First-principles data

| formula | space group | system | theory | average DOS within approximately ±0.4 eV of the Fermi level [states/eV per atom] |
|---|---|---|---|---|
| tetragonal tantalum vanadium silicide Ta2VSi2 | P4/mbm | Hf dopant on a vanadium site, 1 in 6 | DFT (r2SCAN) | 0.563 |